| Formula | Space group | Case | Theory | Result | measured |
|---|---|---|---|---|---|
| Nb | - | +0.75% (001) biaxial strain | PBE | calculated bandgap 0.00 eV | unstrained Nb (Im-3m): band gap 0 eV (a metal, no gap) |
| KLaHf2O6 | Amm2 | - | mBJ | calculated bandgap 3.85 eV | - |
| Ge5SiN8 | I-4 | (001) plane strained biaxially by +2%, remaining dimensions unchanged | LAK | electron effective mass m* 0.26 m0 | - |
| chalcopyrite ZnGeAs2 | I-42d | - | PBE+D3 | compression modulus 70 GPa | - |
| Ga2AsSb | R3m | - | PBEsol | unit cell dimension a 4.169 Å; c-axis length 40.82 Å; mass density 5.449 g/cm^3; ⟨dNN⟩ 2.515 Å | - |
| Mg2CdZnTe4 | Pm | - | PBEsol | electron effective mass m* 0.11 m0 | - |
| Hf2TiO6 | P-3m1 | - | SevenNet-0+D3(BJ) (machine-learned potential) | ΔHf -3.36 eV per atom | - |
| GaAl3N4 | P3m1 | -1.5% (0001) biaxial strain | PW91 | electron effective mass m* 0.28 m0 | - |
| Co2NiSi6 | Immm | at 20 GPa | LDA | DOS near EF (about ±0.2 eV) 0.194 states/eV per atom | - |
| YBiV2O8 | I-4m2 | +1.5% (110) biaxial strain | PBEsol | (110) out-of-plane strain -2.135 % | - |
| Pb2BiTaO6 | P4/mmm | - | revPBE | DOS near EF (about ±0.2 eV) 0.156 states/eV per atom | - |
| vacancy-ordered double perovskite Cs2SnCl6 | - | +2.4% (001) biaxial strain | PET-OMat-S (machine-learned potential) | E(ε) − E(0) 1.515 meV atom⁻¹; average in-plane stress (tensile positive) 0.286 GPa | - |
| Hf5C3Si2 | C2/m | at p = 3 GPa | LDA | unit cell dimension a 5.567 Å; b-axis length 3.215 Å; c-axis length 15.83 Å; mass density 11.62 g/cm^3; ⟨dNN⟩ 2.332 Å; Hf-site bond distance averaged over the first neighbor shell 2.245 Å | - |
| IrNiGeSi | Pm | - | PBE | DOS near EF (about ±0.2 eV) 0.177 states/eV per atom | - |
| alpha-SnSe | Pnma | - | mBJ | calculated minimum direct band gap 1.057 eV | smallest direct gap 1.2 eV (orthorhombic, 300 K) |
| La2YLuO6 | P3m1 | (0001) plane strained biaxially by -2.25%, remaining dimensions unchanged | PBEsol | E(ε) − E(0) 18.66 meV atom⁻¹; average in-plane stress (tensile positive) -9.473 GPa | - |
| MgScAlO4 | R3m | - | MACE-MPA-0 (machine-learned potential) | V/N 11.1 Å^3/atom | - |
| Ni3Pd | Fm-3m | at p = 2 GPa | MACE-MPA-0 (machine-learned potential) | lowest optical phonon frequency at Γ (imaginary shown as negative) 162.6 cm^-1 | - |
| Ba2CaMoO6 | Fm-3m | - | LDA | ΔHf -3.22 eV per atom | - |
| ZrNbN2 | P4/mmm | - | AM05 | DOS near EF (about ±0.2 eV) 0.451 states/eV per atom | - |
| NiN6H12O4 | C2/m | +3.6% uniaxial strain parallel to [010] | LDA | maximum local spin moment 1.402 μ_B | - |
| CuPt-ordered Ga2PAs | R3m | - | GFN1-xTB (tight binding) | V/N 23.2 Å^3/atom | - |
| In5B2P4As3 | R3m | - | PBE | ΔHf 0.15 eV per atom | - |
| Ga2Al3PSb4 | R3m | +1% (0001) biaxial strain | r2SCAN | (0001) out-of-plane strain -0.461 % | - |